Simulation summary

DFT-PBEsol gives a (110) film of ZnSe (about 8 Å thick) a lattice constant a of 3.987 Å, a b-axis lattice constant of 5.638 Å, a mean NN distance of 2.394 Å and a geometric thickness (center to center of the outermost atoms) of 6.367 Å.
PBE+D3(BJ) gives copper nickel iodide (CuNi2I6) (C2/m) (remark: not the ground state) a lattice constant a of 17.04 Å, a b-axis lattice constant of 3.872 Å, a cell length c of 7.800 Å, a D_calc of 6.245 g/cc, a mean NN distance of 2.699 Å and a lattice angle β of the conventional cell of 103.2 degrees.
DFT-PBEsol gives an Al dopant on a Cr site (next to 1 C) in CCr2NNb2 (P4mm) (substitution level 1/8) a lattice constant a of 3.051 Å, a cell length c of 7.221 Å, a mean nearest-neighbor distance dNN of the dopant site of 2.071 Å and a relative change in volume per atom of 1.037 %.
DFT-PBE predicts that a Ga dopant on a Zn site (next to 1 Se and 3 Te) in ordered Cd0.5Zn0.5Se0.5Te0.5 (P3m1) (substitution level 1/8) has a lattice constant a of 4.380 Å, a cell length c of 14.41 Å, an average nearest-neighbor distance at the 4-coordinate dopant site of 2.679 Å and a relative change in volume per atom of 1.435 %.